DFT results

Task: estimate the GGA-PBEsol result for Nb2ON2F (Cmmm).
Answer: bulk modulus 255 GPa

Q: What does r2SCAN+rVV10 give for the (0001) surface plane of Tl3SbS3 (R3m, no. 160)?
A: The surface energy is 0.32 J/m².

Task: estimate the r²SCAN result for AgBiP2Se6 (P312, no. 149).
Answer: bulk modulus 15 GPa

Q: What does r2SCAN+rVV10 give for Zn3Sn2P4Te (Cmc21)?
A: The density is 4.87 g/cm³, the energy above competing phases is 22 meV/atom and the cohesive energy is 3.16 eV/atom.

Task: estimate the r2SCAN+DMFT at 600 K with no U on the anions, paramagnetic result for SrTcO3 (Pm-3m, no. 221) (double counting: following, kelvin: 600).
Answer: paramagnet's gap by DMFT 0.0 eV

Task: estimate the r2SCAN+rVV10 result for InF3 (indium(III) fluoride) (R-3c, no. 167).
Answer: net moment 0.00 μB per atom

Q: What does r²SCAN give for the (10-14) surface of calcite-type AlBO3 (R-3c)?
A: The semilocal ionisation energy is 8.34 eV and the semilocal electron affinity is 1.49 eV.

Task: estimate the r²SCAN result for cubic zirconium oxysulfide.
Answer: density 4.94 g/cm³, energy above competing phases -30 meV/atom and cohesive energy 6.63 eV/atom
When ZrOS (P213) is measured, the density is 4.87 g/cm³ (cubic).

Q: What does r²SCAN give for TaCu3Po4 (Fmm2, no. 42)?
A: The lattice thermal conductivity in its best direction at 300 K by the Boltzmann equation in r2SCAN is 1.56 W/(m K).

Task: estimate the r²SCAN result for the (11-20) surface of La3Cu3BiSb3 (R3c).
Answer: ionization potential 4.38 eV

Task: estimate the r²SCAN result for the (10-11) surface of SrCo2Al9 (P6/mmm) (no spin).
Answer: work function 3.71 eV

Q: What does HSE06+D3 give for BF3 (P-1)?
A: The net moment is 0.00 μB per atom.

Q: What does r²SCAN give for GaP3N6 (P1)?
A: The density is 3.66 g/cm³, the energy above competing phases is 41 meV/atom and the cohesive energy is 4.61 eV/atom.

Task: estimate the HSEsol result for Zn2I5Cl (C2, no. 5).
Answer: volume 39.1 Å³ per atom

Q: What does r²SCAN give for Zr3O2 (R-3c, no. 167)?
A: The energy of formation is -2.29 eV per atom.

Task: estimate the linear response in r2SCAN result for Ti2TaWC4 (P2/m).
Answer: electron-phonon coupling λ 0.88

Q: What does HSE give for NbSiO3N (Ima2, no. 46)?
A: The volume is 10.2 Å³ per atom.

Q: What does HSE give for Be2Zn7As6 (P21, no. 4)?
A: The calculated band gap is 0.66 eV.

Q: What does r2SCAN+rVV10 give for KSrCu2Sb2 (P-3m1)?
A: The bulk modulus is 42 GPa.

Q: What does HSE give for Nd2WO6 (neodymium oxytungstate) (P212121, no. 19)?
A: The energy of formation is -3.03 eV per atom.
In experiments on Nd2WO6 (C2/c), the formation enthalpy is -2831 kJ/mol.

Q: What does r²SCAN give for MgNiSi (Pnma, no. 62)?
A: The volume is 14.1 Å³ per atom.

Task: estimate the r²SCAN result for HfNiGe (F-43m, no. 216).
Answer: shear modulus 93 GPa and Young's modulus 233 GPa

Q: What does GGA-PBEsol give for La2BiO2 (I4/mmm, no. 139) (wavelength: 633, thickness: 10)?
A: The redness a* is -2, the yellowness b* is -17, the chroma C* is 17, the share of sunlight that a flat surface absorbs is 54 %, the transmittance of daylight through a film 10 nm thick is 81 % and the width of the hyperbolic range of photon energy is 1.49 eV.

Task: estimate the r2SCAN+rVV10 result for Be2Si2C3 (I-4m2, no. 119).
Answer: bulk modulus 222 GPa